Computed values

1. dissociation of adsorbed COOH into adsorbed CO2 and H on the Co/Si-terminated CoSi(100) surface: RPBE//rev-vdW-DF2 (remark: not checked against measurements) reaction energy (each species adsorbed separately) 0.20 eV